| compound | symmetry | method | net magnetic moment μ [μB/atom] |
|---|---|---|---|
| LaRu$_2$BeGa$_2$ | P4/mmm | r²SCAN | 0.00 |
| CsNa$_3$U$_4$Mo$_2$O$_{20}$ | P$\bar{1}$ | r²SCAN+rVV10 | 0.00 |
| Ba$_4$Al$_2$Zr$_2$O$_{11}$ | P6$_3$/mmc | r²SCAN | 0.00 |
| Cd$_3$Sc$_2$O$_6$ | C2/m | r²SCAN | 0.00 |